Simulation summary

When an In atom (neighbours O at 2.09, 2.09, 2.16 and 2.24 Å; H at 2.23 Å; nearest metal Ga at 2.83 Å; 2.1 Å from the defect) at an O vacancy holding one H (charge 0; as H on metal; the missing O was bonded to 2 In, 1 Ga and 1 Zn; nearest metals In at 2.0 Å, In at 2.1 Å, In at 2.5 Å, Zn at 2.6 Å and Ga at 3.2 Å) in amorphous multicomponent oxide with In, Ga and Zn cations in a mole ratio of 3:1:1 is calculated with LAK on r2SCAN geometries (remark: not checked against measurements; a learned potential made the glass; the isotropic part lacks core polarization; this form is never the stable one in HSE06), the isotropic ¹¹⁵In hyperfine coupling is 1259 MHz, the principal ¹¹⁵In hyperfine value (smallest in size) is 1211 MHz, the principal ¹¹⁵In hyperfine value (middle in size) is 1213 MHz and the principal ¹¹⁵In hyperfine value (largest in size) is 1354 MHz.
When an In atom (neighbours O at 2.03, 2.16, 2.18 and 2.27 Å; nearest metal Zn at 2.80 Å; 1.98 Å from the defect) with the most spin in its sphere at an O vacancy (charge +1; the missing O was bonded to 1 In and 2 Zn; nearest metals Zn at 1.5 Å, In at 2.0 Å, Zn at 2.6 Å, Zn at 3.3 Å and Zn at 3.4 Å) in amorphous multicomponent oxide with In, Ga and Zn cations in a mole ratio of 2:1:3 is calculated with HSE06 on r2SCAN geometries (remark: not checked against measurements; a learned potential made the glass; it may ionize in a larger cell; this method's Ga and In couplings were 30 to 70% too small in two measured radicals; the isotropic part lacks core polarization; this form is never the stable one in HSE06), the isotropic ¹¹⁵In hyperfine coupling is 2306 MHz, the principal ¹¹⁵In hyperfine value (smallest in size) is 2242 MHz, the principal ¹¹⁵In hyperfine value (middle in size) is 2247 MHz and the principal ¹¹⁵In hyperfine value (largest in size) is 2428 MHz.
We ran LAK on r2SCAN geometries on an In atom (neighbours O at 2.08, 2.12, 2.14, 2.19 and 2.28 Å; nearest metal Zn at 3.06 Å; 5.3 Å from the defect) at an O vacancy (charge +1; the missing O was bonded to 2 In and 2 Zn; nearest metals In at 2.0 Å, Zn at 2.4 Å, In at 2.5 Å, Zn at 2.7 Å and Zn at 2.8 Å) in amorphous In-Zn-O with In:Zn = 1:3 (remark: not checked against measurements; a learned potential made the glass; it may ionize in a larger cell; the isotropic part lacks core polarization; this form is never the stable one in HSE06) and found that its isotropic ¹¹⁵In hyperfine coupling is 127 MHz, its principal ¹¹⁵In hyperfine value (smallest in size) is 124 MHz, its principal ¹¹⁵In hyperfine value (middle in size) is 124 MHz and its principal ¹¹⁵In hyperfine value (largest in size) is 133 MHz.
We ran LAK on r2SCAN geometries on an In atom (neighbours O at 2.10, 2.11, 2.18, 2.22 and 2.34 Å; nearest metal Zn at 3.01 Å; 6.63 Å from the defect) at an O vacancy (charge +1; the missing O was bonded to 2 In and 2 Zn; nearest metals Zn at 2.0 Å, In at 2.3 Å, Zn at 2.5 Å, In at 2.9 Å and Zn at 3.3 Å) in amorphous In-Zn-O with In:Zn = 1:5 (remark: not checked against measurements; a learned potential made the glass; it may ionize in a larger cell; the isotropic part lacks core polarization; this form is never the stable one in HSE06) and found that its isotropic ¹¹⁵In hyperfine coupling is 89.0 MHz, its principal ¹¹⁵In hyperfine value (smallest in size) is 88.0 MHz, its principal ¹¹⁵In hyperfine value (middle in size) is 89.0 MHz and its principal ¹¹⁵In hyperfine value (largest in size) is 89.0 MHz.
We ran DFT (r2SCAN) on an In atom (neighbours O at 2.06, 2.10, 2.18, 2.23, 2.32 and 2.33 Å; nearest metal Ga at 2.98 Å; 5.95 Å from the defect) at an O vacancy (charge +1; the missing O was bonded to 4 Ga; nearest metals Ga at 1.9 Å, Ga at 2.3 Å, Ga at 2.3 Å, Ga at 2.4 Å and Ga at 3.2 Å) in amorphous In-Ga-O with In:Ga = 1:2 (remark: not checked against measurements; a learned potential made the glass; this method's Ga and In couplings were 30 to 70% too small in two measured radicals; the isotropic part lacks core polarization; this form is never the stable one in HSE06) and found that its isotropic ¹¹⁵In hyperfine coupling is 19.3 MHz, its principal ¹¹⁵In hyperfine value (smallest in size) is 16.5 MHz, its principal ¹¹⁵In hyperfine value (middle in size) is 17.3 MHz and its principal ¹¹⁵In hyperfine value (largest in size) is 24.2 MHz.
We ran LAK on r2SCAN geometries on an In atom (neighbours O at 2.09, 2.13, 2.18, 2.18, 2.19 and 2.19 Å; nearest metal Zn at 2.96 Å; 4.18 Å from the defect) at interstitial H (charge 0; as H on metal; nearest metals Zn at 1.7 Å, Zn at 1.8 Å, Ga at 2.6 Å, Ga at 3.3 Å and Zn at 3.3 Å) in amorphous InGaZnO4 of low density (5.53 g/cm³) (remark: a learned potential made the glass; the isotropic part lacks core polarization; this form is never the stable one in HSE06) and found that its isotropic ¹¹⁵In hyperfine coupling is -84.5 MHz, its principal ¹¹⁵In hyperfine value (smallest in size) is -72.6 MHz, its principal ¹¹⁵In hyperfine value (middle in size) is -88.6 MHz and its principal ¹¹⁵In hyperfine value (largest in size) is -92.2 MHz.
When an In atom (neighbours O at 2.07, 2.08, 2.12, 2.24 and 2.34 Å; nearest metal Zn at 3.00 Å; 2.47 Å from the defect) at an O vacancy holding one H (charge 0; as H on metal; the missing O was bonded to 2 In, 1 Ga and 1 Zn; nearest metals Zn at 1.9 Å, In at 1.9 Å, Zn at 2.7 Å, In at 2.7 Å and In at 3.5 Å) in amorphous multicomponent oxide with In, Ga and Zn cations in a mole ratio of 4:1:1 is calculated with DFT (r2SCAN) (remark: not checked against measurements; a learned potential made the glass; it may ionize in a larger cell; this method's Ga and In couplings were 30 to 70% too small in two measured radicals; the isotropic part lacks core polarization; this form is never the stable one in HSE06), the isotropic ¹¹⁵In hyperfine coupling is 57.2 MHz, the principal ¹¹⁵In hyperfine value (smallest in size) is 53.5 MHz, the principal ¹¹⁵In hyperfine value (middle in size) is 54.2 MHz and the principal ¹¹⁵In hyperfine value (largest in size) is 63.9 MHz.
When an In atom (neighbours O at 2.07, 2.13, 2.17, 2.17, 2.46 and 2.61 Å; nearest metal In at 3.27 Å; 4.53 Å from the defect) at interstitial H (charge 0; as H on metal; nearest metals Zn at 1.7 Å, Zn at 1.8 Å, Zn at 3.0 Å, In at 3.6 Å and In at 3.7 Å) in amorphous multicomponent oxide with In, Ga and Zn cations in a mole ratio of 3:1:2 is calculated with HSE06 on r2SCAN geometries (remark: a learned potential made the glass; the structure isn't a minimum in HSE06; this method's Ga and In couplings were 30 to 70% too small in two measured radicals; the isotropic part lacks core polarization; this form is never the stable one in HSE06), the isotropic ¹¹⁵In hyperfine coupling is -52.4 MHz, the principal ¹¹⁵In hyperfine value (smallest in size) is -50.4 MHz, the principal ¹¹⁵In hyperfine value (middle in size) is -53.0 MHz and the principal ¹¹⁵In hyperfine value (largest in size) is -53.7 MHz.
When an In atom (neighbours O at 2.05, 2.06, 2.15, 2.20 and 2.33 Å; nearest metal Ga at 3.17 Å; 5.07 Å from the defect) at an O vacancy (charge +1; the missing O was bonded to 2 Ga and 1 Zn; nearest metals Ga at 1.8 Å, Ga at 1.9 Å, Zn at 2.7 Å, Ga at 3.5 Å and Zn at 3.6 Å) in amorphous multicomponent oxide with In, Ga and Zn cations in a mole ratio of 1:3:2 is calculated with LAK on r2SCAN geometries (remark: not checked against measurements; a learned potential made the glass; the isotropic part lacks core polarization; this form is never the stable one in HSE06), the isotropic ¹¹⁵In hyperfine coupling is 65.9 MHz, the principal ¹¹⁵In hyperfine value (smallest in size) is 61.5 MHz, the principal ¹¹⁵In hyperfine value (middle in size) is 61.9 MHz and the principal ¹¹⁵In hyperfine value (largest in size) is 74.4 MHz.
When an In atom (neighbours O at 2.08, 2.09, 2.14, 2.15 and 2.46 Å; H at 2.02 Å; nearest metal In at 3.16 Å; 2.02 Å from the defect) at an O vacancy holding one H (charge 0; as H on metal; the missing O was bonded to 3 In; nearest metals In at 2.0 Å, In at 2.3 Å, In at 2.5 Å, In at 3.0 Å and In at 3.5 Å) in amorphous In-Ga-Zn oxide (In:Ga:Zn = 3:2:1) is calculated with LAK on r2SCAN geometries (remark: not checked against measurements; a learned potential made the glass; it may ionize in a larger cell; the isotropic part lacks core polarization; this form is never the stable one in HSE06), the isotropic ¹¹⁵In hyperfine coupling is 216 MHz, the principal ¹¹⁵In hyperfine value (smallest in size) is 197 MHz, the principal ¹¹⁵In hyperfine value (middle in size) is 198 MHz and the principal ¹¹⁵In hyperfine value (largest in size) is 253 MHz.
When an In atom (neighbours O at 2.07, 2.12, 2.16, 2.26 and 2.40 Å; nearest metal Ga at 2.85 Å; 2.25 Å from the defect) at an O vacancy (charge +1; the missing O was bonded to 1 In and 2 Ga; nearest metals Ga at 1.8 Å, In at 2.3 Å, Ga at 3.0 Å, Zn at 3.1 Å and Ga at 3.4 Å) in amorphous multicomponent oxide with In, Ga and Zn cations in a mole ratio of 1:1:2 is calculated with HSE06 on r2SCAN geometries (remark: not checked against measurements; a learned potential made the glass; it may ionize in a larger cell; this method's Ga and In couplings were 30 to 70% too small in two measured radicals; the isotropic part lacks core polarization; this form is never the stable one in HSE06), the isotropic ¹¹⁵In hyperfine coupling is 1199 MHz, the principal ¹¹⁵In hyperfine value (smallest in size) is 1160 MHz, the principal ¹¹⁵In hyperfine value (middle in size) is 1163 MHz and the principal ¹¹⁵In hyperfine value (largest in size) is 1273 MHz.
We ran DFT (r2SCAN) on an In atom (neighbours O at 2.09, 2.10, 2.16, 2.19 and 2.23 Å; nearest metal In at 3.12 Å; 4.32 Å from the defect) at an O vacancy (charge +1; the missing O was bonded to 3 In; nearest metals In at 1.8 Å, In at 2.1 Å, In at 2.3 Å, In at 3.1 Å and Ga at 3.3 Å) in amorphous In-Ga-Zn oxide (In:Ga:Zn = 2:1:1) (remark: not checked against measurements; a learned potential made the glass; it may ionize in a larger cell; this method's Ga and In couplings were 30 to 70% too small in two measured radicals; the isotropic part lacks core polarization; this form is never the stable one in HSE06) and found that its isotropic ¹¹⁵In hyperfine coupling is 202 MHz, its principal ¹¹⁵In hyperfine value (smallest in size) is 199 MHz, its principal ¹¹⁵In hyperfine value (middle in size) is 200 MHz and its principal ¹¹⁵In hyperfine value (largest in size) is 206 MHz.
When an In atom (neighbours O at 2.08, 2.11, 2.12, 2.22 and 2.24 Å; nearest metal In at 3.27 Å; 4.89 Å from the defect) at an O vacancy (charge +1; the missing O was bonded to 3 In and 1 Zn; nearest metals In at 1.7 Å, Zn at 2.4 Å, In at 2.7 Å, In at 2.9 Å and In at 2.9 Å) in amorphous In-Zn-O with In:Zn = 5:1 is calculated with LAK on r2SCAN geometries (remark: not checked against measurements; a learned potential made the glass; it may ionize in a larger cell; the isotropic part lacks core polarization; this form is never the stable one in HSE06), the isotropic ¹¹⁵In hyperfine coupling is 186 MHz, the principal ¹¹⁵In hyperfine value (smallest in size) is 182 MHz, the principal ¹¹⁵In hyperfine value (middle in size) is 183 MHz and the principal ¹¹⁵In hyperfine value (largest in size) is 193 MHz.
We ran HSE06 on r2SCAN geometries on an In atom (neighbours O at 2.07, 2.11, 2.20, 2.21, 2.26 and 2.32 Å; nearest metal Ga at 2.94 Å; 3.72 Å from the defect) at an O vacancy (charge +1; the missing O was bonded to 2 Ga and 1 Zn; nearest metals Ga at 1.5 Å, Ga at 1.6 Å, Zn at 3.0 Å, Zn at 3.1 Å and Zn at 3.5 Å) in amorphous multicomponent oxide with In, Ga and Zn cations in a mole ratio of 1:3:6 (remark: not checked against measurements; a learned potential made the glass; this method's Ga and In couplings were 30 to 70% too small in two measured radicals; the isotropic part lacks core polarization; this form is never the stable one in HSE06) and found that its isotropic ¹¹⁵In hyperfine coupling is 57.1 MHz, its principal ¹¹⁵In hyperfine value (smallest in size) is 55.4 MHz, its principal ¹¹⁵In hyperfine value (middle in size) is 55.7 MHz and its principal ¹¹⁵In hyperfine value (largest in size) is 60.3 MHz.
When an In atom (neighbours O at 2.09, 2.13, 2.14, 2.15 and 2.30 Å; nearest metal Ga at 3.18 Å; 4.09 Å from the defect) at an O vacancy (charge +1; the missing O was bonded to 1 In and 2 Ga; nearest metals Ga at 1.7 Å, In at 2.1 Å, Ga at 2.6 Å, Ga at 2.6 Å and Ga at 3.4 Å) in amorphous In-Ga-Zn oxide (In:Ga:Zn = 2:3:1) is calculated with HSE06 on r2SCAN geometries (remark: not checked against measurements; a learned potential made the glass; this method's Ga and In couplings were 30 to 70% too small in two measured radicals; the isotropic part lacks core polarization; this form is never the stable one in HSE06), the isotropic ¹¹⁵In hyperfine coupling is 27.8 MHz, the principal ¹¹⁵In hyperfine value (smallest in size) is 27.3 MHz, the principal ¹¹⁵In hyperfine value (middle in size) is 27.4 MHz and the principal ¹¹⁵In hyperfine value (largest in size) is 28.6 MHz.
We ran LAK on r2SCAN geometries on an In atom (neighbours O at 2.03, 2.08, 2.09 and 2.54 Å; nearest metal Ga at 3.05 Å; 1.94 Å from the defect) with the most spin in its sphere at an O vacancy (charge +1; the missing O was bonded to 2 In and 2 Zn; nearest metals In at 1.9 Å, Zn at 2.2 Å, In at 2.3 Å, Zn at 2.6 Å and In at 3.4 Å) in amorphous multicomponent oxide with In, Ga and Zn cations in a mole ratio of 4:2:3 (remark: not checked against measurements; a learned potential made the glass; the isotropic part lacks core polarization; this form is never the stable one in HSE06) and found that its isotropic ¹¹⁵In hyperfine coupling is 2502 MHz, its principal ¹¹⁵In hyperfine value (smallest in size) is 2417 MHz, its principal ¹¹⁵In hyperfine value (middle in size) is 2422 MHz and its principal ¹¹⁵In hyperfine value (largest in size) is 2666 MHz.
We ran DFT (r2SCAN) on an In atom (neighbours O at 2.07, 2.12, 2.17, 2.27 and 2.30 Å; nearest metal Ga at 3.10 Å; 4.79 Å from the defect) at an O vacancy (charge +1; the missing O was bonded to 2 In and 1 Ga; nearest metals Ga at 1.8 Å, In at 2.5 Å, In at 2.6 Å, Ga at 2.9 Å and In at 3.6 Å) in amorphous In-Ga-O with In:Ga = 3:1 (remark: not checked against measurements; a learned potential made the glass; it may ionize in a larger cell; this method's Ga and In couplings were 30 to 70% too small in two measured radicals; the isotropic part lacks core polarization; this form is never the stable one in HSE06) and found that its isotropic ¹¹⁵In hyperfine coupling is 51.4 MHz, its principal ¹¹⁵In hyperfine value (smallest in size) is 49.8 MHz, its principal ¹¹⁵In hyperfine value (middle in size) is 50.5 MHz and its principal ¹¹⁵In hyperfine value (largest in size) is 53.9 MHz.
We ran HSE06 on r2SCAN geometries on an In atom (neighbours O at 2.09, 2.15, 2.18, 2.25 and 2.57 Å; nearest metal In at 3.20 Å; 2.31 Å from the defect) at an O vacancy (charge +1; the missing O was bonded to 4 In; nearest metals In at 2.2 Å, In at 2.3 Å, In at 2.4 Å and In at 2.7 Å) in amorphous In-Ga-Zn oxide (In:Ga:Zn = 10:1:1) (remark: not checked against measurements; a learned potential made the glass; it may ionize in a larger cell; this method's Ga and In couplings were 30 to 70% too small in two measured radicals; the isotropic part lacks core polarization; this form is never the stable one in HSE06) and found that its isotropic ¹¹⁵In hyperfine coupling is 612 MHz, its principal ¹¹⁵In hyperfine value (smallest in size) is 600 MHz, its principal ¹¹⁵In hyperfine value (middle in size) is 601 MHz and its principal ¹¹⁵In hyperfine value (largest in size) is 637 MHz.
We ran DFT (r2SCAN) on an In atom (neighbours O at 2.03, 2.05, 2.08 and 2.10 Å; nearest metal Zn at 3.00 Å; 5.07 Å from the defect) at an O vacancy (charge +1; the missing O was bonded to 3 Zn; nearest metals Zn at 1.9 Å, Zn at 1.9 Å, Zn at 2.5 Å, Zn at 3.0 Å and Zn at 3.0 Å) in amorphous In-Ga-Zn oxide (In:Ga:Zn = 1:1:4) (remark: not checked against measurements; a learned potential made the glass; it may ionize in a larger cell; this method's Ga and In couplings were 30 to 70% too small in two measured radicals; the isotropic part lacks core polarization; this form is never the stable one in HSE06) and found that its isotropic ¹¹⁵In hyperfine coupling is 240 MHz, its principal ¹¹⁵In hyperfine value (smallest in size) is 238 MHz, its principal ¹¹⁵In hyperfine value (middle in size) is 238 MHz and its principal ¹¹⁵In hyperfine value (largest in size) is 244 MHz.
When an In atom (neighbours O at 2.03, 2.08 and 2.13 Å; nearest metal Zn at 2.66 Å; 3.22 Å from the defect) with the most spin in its sphere at an O vacancy holding one H (charge 0; as H on metal; the missing O was bonded to 3 Zn; nearest metals Zn at 1.6 Å, Zn at 1.7 Å, Zn at 2.8 Å, Zn at 3.1 Å and In at 3.2 Å) in amorphous In-Zn-O with In:Zn = 1:2 is calculated with DFT (r2SCAN) (remark: not checked against measurements; a learned potential made the glass; this method's Ga and In couplings were 30 to 70% too small in two measured radicals; the isotropic part lacks core polarization; this form is never the stable one in HSE06), the isotropic ¹¹⁵In hyperfine coupling is 1756 MHz, the principal ¹¹⁵In hyperfine value (smallest in size) is 1662 MHz, the principal ¹¹⁵In hyperfine value (middle in size) is 1666 MHz and the principal ¹¹⁵In hyperfine value (largest in size) is 1940 MHz.
We ran HSE06 on r2SCAN geometries on an In atom (neighbours O at 2.03, 2.16 and 2.25 Å; nearest metal Ga at 2.83 Å; 2.94 Å from the defect) with the most spin in its sphere at an O vacancy holding one H (charge 0; as H on metal; the missing O was bonded to 3 Ga; nearest metals Ga at 1.8 Å, Ga at 2.0 Å, Ga at 2.3 Å, In at 2.9 Å and Zn at 3.1 Å) in amorphous In-Ga-Zn oxide (In:Ga:Zn = 1:4:1) (remark: not checked against measurements; a learned potential made the glass; the structure isn't a minimum in HSE06; this method's Ga and In couplings were 30 to 70% too small in two measured radicals; the isotropic part lacks core polarization; this form is never the stable one in HSE06) and found that its isotropic ¹¹⁵In hyperfine coupling is 5268 MHz, its principal ¹¹⁵In hyperfine value (smallest in size) is 5181 MHz, its principal ¹¹⁵In hyperfine value (middle in size) is 5183 MHz and its principal ¹¹⁵In hyperfine value (largest in size) is 5440 MHz.
We ran DFT (r2SCAN) on an In atom (neighbours O at 2.14, 2.15, 2.16, 2.18, 2.18 and 2.24 Å; nearest metal Ga at 3.04 Å; 4.72 Å from the defect) at an O vacancy (charge +1; the missing O was bonded to 2 In and 1 Ga; nearest metals Ga at 1.7 Å, In at 1.9 Å, In at 2.7 Å, Ga at 3.1 Å and Ga at 3.2 Å) in amorphous In-Ga-O with In:Ga = 1:1 (remark: not checked against measurements; a learned potential made the glass; this method's Ga and In couplings were 30 to 70% too small in two measured radicals; the isotropic part lacks core polarization; this form is never the stable one in HSE06) and found that its isotropic ¹¹⁵In hyperfine coupling is 68.4 MHz, its principal ¹¹⁵In hyperfine value (smallest in size) is 65.3 MHz, its principal ¹¹⁵In hyperfine value (middle in size) is 65.5 MHz and its principal ¹¹⁵In hyperfine value (largest in size) is 74.4 MHz.
We ran HSE06 on r2SCAN geometries on an In atom (neighbours O at 2.08, 2.08, 2.09, 2.16 and 2.27 Å; nearest metal Zn at 2.96 Å; 4.05 Å from the defect) at interstitial H (charge 0; as H on metal; nearest metals Zn at 1.8 Å, Ga at 2.5 Å, Ga at 2.9 Å, Ga at 3.0 Å and Ga at 3.1 Å) in amorphous In-Ga-Zn oxide (In:Ga:Zn = 1:2:1) (remark: a learned potential made the glass; this method's Ga and In couplings were 30 to 70% too small in two measured radicals; the isotropic part lacks core polarization; this form is never the stable one in HSE06) and found that its isotropic ¹¹⁵In hyperfine coupling is -16.9 MHz, its principal ¹¹⁵In hyperfine value (smallest in size) is -16.5 MHz, its principal ¹¹⁵In hyperfine value (middle in size) is -16.9 MHz and its principal ¹¹⁵In hyperfine value (largest in size) is -17.4 MHz.
We ran HSE06 on r2SCAN geometries on an In atom (neighbours O at 2.05, 2.12, 2.14, 2.19, 2.42 and 2.52 Å; nearest metal Ga at 2.95 Å; 4.65 Å from the defect) at an O vacancy (charge +1; the missing O was bonded to 3 Ga; nearest metals Ga at 1.7 Å, Ga at 1.8 Å, Ga at 2.3 Å, Ga at 2.7 Å and Ga at 3.4 Å) in amorphous In-Ga-O with In:Ga = 1:5 (remark: not checked against measurements; a learned potential made the glass; the structure isn't a minimum in HSE06; this method's Ga and In couplings were 30 to 70% too small in two measured radicals; the isotropic part lacks core polarization; this form is never the stable one in HSE06) and found that its isotropic ¹¹⁵In hyperfine coupling is 43.5 MHz, its principal ¹¹⁵In hyperfine value (smallest in size) is 39.6 MHz, its principal ¹¹⁵In hyperfine value (middle in size) is 40.3 MHz and its principal ¹¹⁵In hyperfine value (largest in size) is 50.7 MHz.
When an In atom (neighbours O at 2.08, 2.09, 2.14, 2.18 and 2.19 Å; nearest metal Zn at 3.07 Å; 4.25 Å from the defect) at interstitial H (charge 0; as H on metal; nearest metals Zn at 1.7 Å, In at 2.3 Å, Zn at 2.4 Å, Zn at 2.6 Å and In at 3.2 Å) in amorphous In-Zn-O with In:Zn = 2:1 is calculated with LAK on r2SCAN geometries (remark: a learned potential made the glass; the structure isn't a minimum in HSE06; the isotropic part lacks core polarization; this form is never the stable one in HSE06), the isotropic ¹¹⁵In hyperfine coupling is -63.4 MHz, the principal ¹¹⁵In hyperfine value (smallest in size) is -62.0 MHz, the principal ¹¹⁵In hyperfine value (middle in size) is -63.7 MHz and the principal ¹¹⁵In hyperfine value (largest in size) is -64.6 MHz.
We ran LAK on r2SCAN geometries on an In atom (neighbours O at 2.08, 2.12, 2.14, 2.20, 2.30 and 2.35 Å; nearest metal In at 3.04 Å; 4.64 Å from the defect) at an O vacancy (charge +1; the missing O was bonded to 3 In; nearest metals In at 2.0 Å, In at 2.1 Å, In at 2.5 Å, In at 3.4 Å and In at 3.7 Å) in amorphous In2O3 (remark: not checked against measurements; a learned potential made the glass; the isotropic part lacks core polarization; this form is never the stable one in HSE06) and found that its isotropic ¹¹⁵In hyperfine coupling is 22.0 MHz, its principal ¹¹⁵In hyperfine value (smallest in size) is 21.6 MHz, its principal ¹¹⁵In hyperfine value (middle in size) is 21.8 MHz and its principal ¹¹⁵In hyperfine value (largest in size) is 22.5 MHz.
We ran DFT (r2SCAN) on an In atom (neighbours O at 2.15, 2.15, 2.20, 2.21, 2.28 and 2.32 Å; nearest metal Zn at 3.11 Å; 3.64 Å from the defect) at interstitial H (charge 0; as H on metal; nearest metals Zn at 1.7 Å, In at 2.1 Å, Zn at 2.4 Å, Zn at 2.9 Å and In at 3.0 Å) in amorphous In-Zn-O with In:Zn = 1:1 (remark: a learned potential made the glass; the structure isn't a minimum in HSE06; this method's Ga and In couplings were 30 to 70% too small in two measured radicals; the isotropic part lacks core polarization; this form is never the stable one in HSE06) and found that its isotropic ¹¹⁵In hyperfine coupling is -31.0 MHz, its principal ¹¹⁵In hyperfine value (smallest in size) is -30.5 MHz, its principal ¹¹⁵In hyperfine value (middle in size) is -31.0 MHz and its principal ¹¹⁵In hyperfine value (largest in size) is -31.5 MHz.